{"formula": "one S atom on free-standing graphene with a Stone-Wales defect", "case": "at the transition state for passing through", "xc": "RPBE-D3(0) on r2SCAN+rVV10 geometries", "remark": "bonds of the sheet break open; the atom heals the defect", "m_opp,max within the PAW sphere [μB]": 0.35, "largest site-projected magnetic moment, absolute value within its PAW sphere [μB]": 0.44}